Calculated properties

Q: What does DFT-r2SCAN give for an In atom (bonded to 4 O; to 5 O without the defect; 2.19 Å from the defect) at an O vacancy (charge 0; the missing O was bonded to 2 In and 2 Zn; nearest metals In at 1.8 Å, In at 2.2 Å, Zn at 2.5 Å and Zn at 2.6 Å) in reduced-density amorphous InGaZnO4 (ρ = 5.24 g cm⁻³) (remark: such values missed their lab check, which had only other elements; a learned potential made the glass)?
A: The ¹¹⁵In nuclear quadrupole coupling constant (C_Q) is -152 MHz and the EFG asymmetry parameter η is 0.89.

Task: estimate the r2SCAN+rVV10 result for the reaction Ru(CO)3(tmm·H)* + H2 → Ru(CO)2(tmm·H)(H2)* + CO on β-Si3N4(0001) with 6.0 OH and 6.0 NH per nm², carrying the product of O-H* + Ru(tmm)(CO)3 → O-Ru(CO)3(tmm·H)* (supercell area of 1.50 nm²) (remark: not checked against measurements; a lower path may exist; the ligand could probably leave far faster unaided; the slab has a lower form).
Answer: reaction barrier from the adsorbed state 1.19 eV and saddle-point energy relative to the isolated reactants 1.11 eV